First-principles data

compound & space group & system & theory & remark & result \\
\hline
SrSnTe2 & P-3m1, no. 164 & - & r2SCAN & - & density ρ 5.45 g/cm3; formation energy with respect to competing phases 30 meV atom⁻¹; energy of cohesion 3.52 eV atom⁻¹ \\
Na3Nb3MoO12 & R-3, no. 148 & - & HSE06 & - & calculated VBM–CBM gap 4.79 eV \\
Ba2Sr3O(O2)4 & I4/mmm, no. 139 & - & HSE06 & - & calculated VBM–CBM gap 3.42 eV \\
Mg3BeTe4 & Pmn21 & - & DD-RSH-CAM with spin-orbit coupling & - & calculated smallest vertical gap relative to the band gap E_g, both from DD-RSH-CAM 0.00 eV \\
MgWO4 & C2/m, no. 12 & - & r2SCAN & - & net magnetization 0.00 Bohr magnetons per atom \\
CsNb6P3S6 & P-62m, no. 189 & - & a learned potential, on slabs that it relaxed and DFT didn't & - & area-weighted surface energy of the Wulff shape (MLIP-relaxed slabs, no DFT relaxation) 0.69 J m⁻²; Wulff area fraction of the main facet family from slabs relaxed with a machine-learning potential but not with DFT 59 %; flatness of the Wulff polyhedron based on surface slabs relaxed only with a machine-learned force field 3.57; equilibrium morphology elongation (slabs optimised with an ML potential, not with DFT) 1; equilibrium morphology sphericity (slabs optimised by ML potential, not by DFT) 0.73 \\
SrLaSnSbO7 & Imma, no. 74 & - & r2SCAN & - & bulk modulus B 162 GPa \\
Sr4Sb6O19 & I23, no. 197 & - & r2SCAN & with most of the surface rearranged & area-weighted mean surface energy from the Wulff construction 1.29 J m⁻²; flatness of the minimum-surface-energy crystal shape 1; elongation of the Wulff shape 1; degree of sphericity of the equilibrium crystal habit 0.96; E_f of a 5 nm nanoparticle -2.001 eV atom⁻¹ \\
Sr2CuSIF2 & P4/nmm & - & r2SCAN & - & density ρ 4.83 g/cm3; formation energy with respect to competing phases 17 meV atom⁻¹; energy of cohesion 4.57 eV atom⁻¹ \\
CuSc31Se32S16 & C2/m, no. 12 & - & r²SCANh & - & net magnetization 0.00 Bohr magnetons per atom \\
La3NiAlO7 & P63, no. 173 & - & r²SCAN+U & - & shear modulus 56 GPa; Young's modulus (Y) 144 GPa \\
Y4C7 & P21/c, no. 14 & (1 0 -2) surface & r2SCAN & - & work function 3.38 eV \\